DFT results

[r²SCAN] unsaturated bond on a Ge atom bonded to three other Ge atoms, close to the interface of SiO2 on Ge(001), 1.1 Å into the Ge from interface 2, total charge 0, reaction: Ge• + H2O → Ge-OH + H (remark: one path at one site in one model; the released atom ends up bonded, not free; a higher saddle may be missing; only H's modes are counted, with one too many at the saddle; not checked against measurements): zero-point energy of the transition state minus that of the reactant state, with hydrogen = -0.147 eV, zero-point correction to the forward migration or reaction barrier for ²H = -0.104 eV, zero-point energy correction to the reverse barrier for hydrogen = -0.034 eV, ZPVE correction to the reverse reaction barrier with D = -0.024 eV, ZPE correction to the reaction energy (H) = -0.113 eV, change in reaction energy due to zero-point energy, deuterated = -0.080 eV
[r²SCAN] Si2N2O (Cmc21), (010) surface, sinoite structure, axes c < b < a, 16.5 Å slab, relaxed in the 1×1 cell, cut between atomic planes 1.37 Å apart, with N outermost on both sides, for the O atom 0.93 Å below the outermost atom: outward displacement from the ideal bulk position = 0.00 angstrom, displacement parallel to the surface from the ideal bulk site = 0.18 angstrom, q_Bader = -1.65 e, shortest oxygen-silicon distance = 1.629 angstrom
[DD-PBE0 on HSE06 geometries] wurtzite gallium nitride (P63mc), complex formed by Ca substituting for Ga and a H interstitial (Ca_Ga–H_i), charge +1, spin 1/2, about C1 symmetry, nucleus: H with 1 N at 1.02 Å, part of the defect, 4.76 Å from the atom with the most spin: ¹H isotropic hyperfine coupling constant = 0.31 MHz, T(¹H) (A∥ = A_iso + 2T) = 0.62 MHz, ∫(ρ↑ − ρ↓) dV over the atom's Voronoi cell = 0.000 electrons
[GGA-PBEsol] individual Bi adatom on the Ru(0001) slab with all fcc sites occupied by H atoms, unreacted with the surface (remark: the same calculation in r2SCAN+rVV10 missed its lab check; includes the adatoms' reaction with the surface's H): binding energy relative to the free atom (positive = bound) = 3.38 eV
[GGA-PBEsol] cubic iron (Fe) (Im-3m), (100) cleavage through a layer of interstitial H, 3.22 H per nm² or 1 per 4 primitive cells of the plane, neutral cell, cut between atomic planes 1.39 Å apart, with H on the relaxed surface after cleaving: H Bader charge = -0.37 e, shortest hydrogen-iron distance = 1.732 angstrom, vertical position of H with respect to the outermost host atom (positive outward) = 0.37 angstrom, atomic magnetic moment of hydrogen = 0.02 μ_B
[optB88-vdW//rev-vdW-DF2] AlI2* → AlI* + I* on η2-CuAl(001) (Al/Cu-terminated, axis convention b < c < a) (remark: the same calculation in rev-vdW-DF2 missed its lab check): Ea from the adsorbed reactant = 0.05 eV
[HISS] beta-gallium oxide (C2/m), complex formed by Zr substituting for Ga and a Ga monovacancy (ZrGa–VGa), on the Ga site with 4 O neighbours at a mean 1.84 Å and the Ga site with 4 O neighbours at a mean 1.84 Å, net spin 1 μB at charge -1 and 0 μB at charge -2, in a metastable form at charge -1 (remark: it has rearranged away from the named sites; one charge is never the lowest (negative U); such values missed their lab check): E_rel (q = -1, from the q = -2 geometry) = 1.43 eV, Huang–Rhys factor for lattice relaxation after the charge-state change -2 → -1, evaluated in charge state -1 = 36, ħΩ (charge -1, -1/-2 configuration coordinate) = 35 meV, E_rel (q = -2, from the q = -1 geometry) = 1.53 eV, Huang–Rhys factor for lattice relaxation after the charge-state change -1 → -2, evaluated in charge state -2 = 35, ħΩ (charge -2, -1/-2 configuration coordinate) = 39 meV
[r²SCAN] CdS (F-43m), in tension along [100], other stresses relaxed (remark: past the first instability in r2SCAN): Cauchy stress at 25% tensile strain = 12.7 GPa, Cauchy stress at 27.5% tensile strain = 14.4 GPa, Cauchy stress at 30% tensile strain = 16.0 GPa, Cauchy stress at 32.5% tensile strain = 17.6 GPa, Cauchy stress at 35% tensile strain = 19.1 GPa, Cauchy stress at 37.5% tensile strain = 20.4 GPa
[r²SCAN] amorphous Ga-Zn oxide (Ga:Zn = 5:1), Ga atom (bonded to 4 O at 1.84 to 1.89 Å) (the higher in coupling of 2 such), defect-free, quenched sample 7 (remark: such values missed their lab check; a learned potential made the glass): C_Q(⁷¹Ga) = 15.1 MHz, quadrupole asymmetry parameter η = 0.44
[HSE06-D3(BJ)//r2SCAN+rVV10] H-covered Ge(110), reaction SiH3CH3(g) + H* → SiH2CH3* + H2(g) (exchange with a surface group; the two bonds swap partners) at a surface Ge atom, 1.36 nm² cell (remark: not checked against measurements): energy barrier measured from the adsorbed state = 2.22 eV, ΔETS with reactants at infinite separation as reference = 1.94 eV, energy barrier of the reverse surface reaction, from adsorbed products = 2.39 eV, effective energy barrier including the desorption step (largest climb from any state to any later state) = 2.22 eV
[HSE06 on r2SCAN geometries] interstitial Co in amorphous Ge2As3Se5, mean over cells' lowest sites (remark: not checked against measurements; a learned potential made the glass; the guest binds to a flaw of the glass in some cells; an electronic state is unsure; charge or spin leaves the guest in some cells; inside a band): transition level ε(+2/+3) measured from the VBM = -0.53 eV
[r2SCAN+rVV10] one Pb atom on free-standing graphene with a six-atom hole (one ring) whose 6 rim atoms each carry one F (remark: this method missed its lab check): saddle-point energy for permeation relative to the free atom = 0.24 eV, energy at the through-sheet saddle point with respect to bulk lead = 3.34 eV, energy change from an adatom on the pristine sheet to the transition state for crossing the sheet = 0.71 eV
[PBE0-D3(BJ) on r2SCAN+rVV10 geometries] a-SiOₓ (x = 1.75, Si40O70 model), reaction Si-Si + HBr → Si-Br + H-Si of one molecule with one Si-Si bond, at one 2.38 Å bond picked as typical, with the attacked Si bonded to 3 O and 1 Si, and the leaving Si to 3 O and 1 Si at angles of 107°, 108° and 118° to the bond (remark: the same calculation in r2SCAN+rVV10 missed its lab check on reaction energies; the glass is a bond-switching model): reaction energy ΔE referenced to the isolated molecule and the bare glass, negative if favorable = 0.42 eV
[HSE] diamond cubic silicon, complex formed by substitutional Te and a H interstitial (Te_Si–H_i), in its lowest form at each charge: formation enthalpy change ΔHf of the defect (q = +1, EF = E_VBM) at -1.5% hydrostatic volumetric strain = 146 meV, formation enthalpy change ΔHf of the defect (q = +1, EF = E_VBM) at +1.5% hydrostatic volumetric strain = -144 meV, change in defect formation energy at -2% biaxial strain in the (001) plane, most favorable orientation, charge state +1, Fermi level at the VBM = 331 meV, change in defect formation energy at +2% biaxial strain in the (001) plane, most favorable orientation, charge state +1, Fermi level at the VBM = -81 meV, strain-induced shift in formation energy for the lowest-energy defect orientation, uniaxial stress along [110], -1% strain, q = +1, EF = E_VBM = 118 meV, strain-induced shift in formation energy for the lowest-energy defect orientation, uniaxial stress along [110], +1% strain, q = +1, EF = E_VBM = -31 meV
[LAK on r2SCAN geometries] a-GaZnO (Ga:Zn = 1:2), O atom (bonded to 2 Ga and 1 Zn; 3.89 Å from the defect) at interstitial H (charge -1; as a hydroxyl; nearest metals Zn at 2.4 Å, Ga at 2.6 Å, Zn at 2.6 Å, Ga at 2.6 Å and Zn at 3.0 Å) (remark: such values missed their lab check; a learned potential made the glass; metals trap two of the electrons, and in HSE06 such forms are almost never as stable as charge +1): NQCC C_Q for ¹⁷O = 4.58 MHz
[r2SCAN on HSE06 geometries] hafnon (hafnium silicate), complex formed by F substituting for O and a Si-on-Hf antisite defect (FO–SiHf), charge 0, spin 1/2, about C1 symmetry, nucleus: F with 1 Si at 1.62 Å and 1 Hf at 2.43 Å, part of the defect, 2.78 Å from the atom with the most spin (remark: in a test radical the isotropic part was over 25% off the all-electron value): Fermi contact hyperfine constant for ¹⁹F = 268 MHz, ¹⁹F axial hyperfine parameter (A∥ − a_iso)/2 = 22.2 MHz
[LC-ωPBE-D3(BJ)/SMD//B3LYP-D4] aqueous oxidation of the Si-B bond of Si(OH)3-BH3⁻ (a cluster model of boron-doped silicon) by HO2⁻, 3 further explicit waters, etchant at 1 mol/L, an alternative to the lowest path found, multistep oxidation (remark: this method missed its lab check; continuum solvation is poor at so high a charge): Gibbs free energy barrier at 25 °C (largest rise from the reactants or any preceding minimum) = 117.6 kJ mol⁻¹
[r²SCAN] zinc-blende InP (F-43m), interstitial P, charge +1, Cs symmetry, local vibrational mode: the highest of 7 found about its light atoms: harmonic vibrational frequency = 433 1/cm, harmonic mode frequency ω (64-site supercell, Brillouin zone sampled at one point) = 434 1/cm
[r²SCAN] cubic niobium (Nb) (Im-3m), in tension along [111], other stresses relaxed (remark: past the first instability in r2SCAN): volumetric strain at a tensile strain of 30% = 10.9 %, volumetric strain at a tensile strain of 32.5% = 12.2 %, volumetric strain at a tensile strain of 35% = 13.2 %, volumetric strain at a tensile strain of 36.4% = 13.6 %, volumetric strain at a tensile strain of 37.5% = 14.0 %, volumetric strain at a tensile strain of 40% = 14.4 %
[GGA-PBEsol] cubic molybdenum (Mo) (Im-3m), Ga solute atom at the (110) surface, unreconstructed, with the step along [1-11], on the vicinal (5 4 -1) surface with terraces 11.5 Å wide, one Ga per 8.1 Å of step, with Ga in place of a top-layer Mo atom at the step's foot (remark: converged only to about 0.04 eV): work function change relative to the clean surface = -0.02 eV
[harmonic transition-state theory on r2SCAN+rVV10//rev-vdW-DF2] the reaction cyclo[C(CH3)(SiCl)CHCHCHCH]* → (MeCp)* + SiCl* on Si-terminated ZrSi2(021) (axes c < a < b) (remark: the same calculation in rev-vdW-DF2 missed its lab check on barriers): log10 of the rate constant of the forward reaction in s⁻¹ at 200 °C = 10.7, log10 of the rate constant of the forward reaction in s⁻¹ at 300 °C = 11.2, log10 of the rate constant of the forward reaction in s⁻¹ at 400 °C = 11.5, log10 of the site-normalized backward rate constant in s⁻¹ at unit coverages, 300 °C = 2.3
[r2SCAN+rVV10] BF3 on hydroxylated wz-ZnO(0001) with 5.6 nm⁻² bridging OH, coverage 0.92 per nm², intact (remark: not checked against measurements; the slab has an unscreened polarization field; a bond of the surface opens): E_slab+ads − E_slab − E_ads,free = -2.43 eV
[RPBE//r2SCAN+rVV10] fluorinated (111) facet of bixbyite In2O3 carrying 3.4 F per square nanometre, reaction In* + 3 F* + 3 H2O(g) → In vacancy + In(OH)3(g) + 3 HF(g) at a top In atom (originally bonded to 3 O and 3 F), 1.78 nm² cell (remark: r2SCAN+rVV10 missed its lab check on which materials etch): total reaction energy per atom removed = 4.77 eV
[r2SCAN+rVV10] hydroxylated α-cristobalite SiO2(101) (single silanols, 4.9 OH/nm²), band of the Si-O stretch of OH bonded to Si (mixed with the bend of OH bonded to Si; motion of the slab's own bonds; 5 modes per cell) at the reacting site before the step O-SiMe3* + Sn(NMe2)4 → O-Sn(NMe2)3* + SiMe3(NMe2) (earlier: SiMe3(NMe2) binds at O-H and loses NMe2 as HNMe2), 1.6 nm² cell (remark: such values missed their lab check in r2SCAN+rVV10): harmonic wavenumber of the lowest mode in the band = 892 1/cm, harmonic wave number of the uppermost mode in the band = 983 1/cm, harmonic vibrational frequency for an electric field normal to the surface = 917 1/cm, harmonic vibrational frequency (E ∥ surface) = 931 1/cm
[ωB97X-D3(BJ)] protolytic ligand exchange Hf(N(CH3)2)4 + CH3OH → Hf(N(CH3)2)3(CH3O) + HN(CH3)2 in the gas phase: entropy of activation at 298 K with respect to the free reactants (singlet channel, 1 bar standard state) = -179.1 J/(mol K), vibrational zero-point component of Δ‡H on the singlet PES referenced to the separated reactants = 1.3 kJ mol⁻¹
[r²SCAN] amorphous In-Zn oxide (In:Zn = 1:5), O atom (bonded to 4 Zn at 1.98 to 2.14 Å), defect-free, quenched sample 5 (remark: such values missed their lab check; a learned potential made the glass; the sign means little, as η is near 1): NQCC C_Q for ¹⁷O = -3.44 MHz, quadrupole asymmetry parameter η = 0.97
[HSE06 on r2SCAN geometries] amorphous indium gallium zinc oxide with an atomic ratio of In:Ga:Zn = 3:1:1, Zn atom (bonded to 5 O; to 4 O without the defect; 2.56 Å from the defect) at interstitial H (charge -1; as a hydroxyl; nearest metals Zn at 2.6 Å, In at 2.9 Å, In at 2.9 Å, Ga at 3.0 Å and In at 3.1 Å) (remark: such values missed their lab check; a learned potential made the glass; it may ionize in a larger cell; metals trap two of the electrons, and in HSE06 such forms are almost never as stable as charge +1): ⁶⁷Zn quadrupolar coupling constant C_Q = -10.5 MHz
[DFT-LDA] ZnO:Be (25 cat%), layered hexagonal structure with the layers fixed flat, clamped to the wurtzite phase's (0001) plane at -2% biaxial strain, one quasi-random Zn36Be12O48 cell (remark: not checked against measurements): relative energy (wurtzite film = 0) = 311.4 meV per formula unit
[transition-state theory on ωB97M-V//r2SCAN+rVV10] HfF4(100), ligand transfer F* + Ga(CH3)3 → CH3* + GaF(CH3)2, which hands CH3 to a top Hf atom (originally bonded to 6 F), 1.52 nm² cell (remark: r2SCAN+rVV10 missed its lab check on barriers; a lower path may exist; the products lie above the transition state): log10(k/s⁻¹) from the adsorbed state at 150 °C = 11.2, log10(k/s⁻¹) from the adsorbed state at 250 °C = 11.4, log10(k/s⁻¹) from the adsorbed state at 350 °C = 11.5
[r²SCAN] substitutional As on the Si sublattice at the (211) twin boundary in C11b MoSi2, substituting for Si 2.0 Å from the boundary plane, one solute atom per 0.85 nm² (remark: not checked against measurements): energy change on moving the solute from a substitutional site in bulk MoSi2 to the segregation site = 0.12 eV
[r2SCAN+rVV10] strontium- and tin-codoped wurtzite AlN, with 25% and 25% of cation sites occupied, respectively, stress-free, one quasi-random Al24Sr12Sn12N48 cell (remark: the gap is narrow, which makes responses unsure): mean Born effective charge of N, ⊥ c = -2.69 e, mean Born dynamical charge of N along [0001] or [001] (c axis) = -2.77 e
[harmonic transition-state theory on rev-vdW-DF2] scission of chemisorbed Ti(C6H6) into adsorbed Ti and adsorbed C6H6 on N/Ti-terminated TiN(100) (remark: this method missed its lab check on barriers): log10 of the rate constant of the forward reaction in s⁻¹ at 200 °C = -6.2, log10 of the rate constant of the forward reaction in s⁻¹ at 300 °C = -2.8, log10 of the rate constant of the forward reaction in s⁻¹ at 400 °C = -0.3, log10 of the site-normalized backward rate constant in s⁻¹ at unit coverages, 300 °C = 11.8